We ran DFT (LDA) on a neutral Sb-on-In antisite in InGaSb2 (space group P3m1) (36-atom cell) and found that its net spin moment of the cell is 0.000 μB and its largest spin moment on one atom is 0.000 μB.
When an As atom occupying a Te lattice site (site 6 of 7) in ordered WSe₀.₂₅Te₁.₇₅ (space group Cm, No. 8) (1 in 14) is calculated with DFT (LDA) (remark: doubtful), the net spin moment of the cell is 0.011 μB and the largest spin moment on one atom is 0.002 μB.
We ran r2SCAN+rVV10 on the neutral Zr vacancy in rutile-type ZrO₂ (space group P4₂/mnm, No. 136) (24-atom cell) and found that its net spin moment of the cell is 4 μB and its largest spin moment on one atom is 1.058 μB.
We ran DFT (LDA) on a Ge atom occupying a Ga lattice site (site 1 of 4) in ordered GaTe₀.₅Se₀.₂₅S₀.₂₅ (space group P3m1, No. 156) (1 in 16) (remark: doubtful: the moment doesn't fit the electron count, so bands are partly filled on this k-mesh) and found that its net spin moment of the cell is 0.559 μB and its largest spin moment on one atom is 0.147 μB.